DFT results

monoclinic Rh3Te4 in C2/m
functional: r2SCAN+rVV10
calculated band gap: 0.0 eV
observed: band gap = 0 eV (Cr3S4 type, metallic, no gap)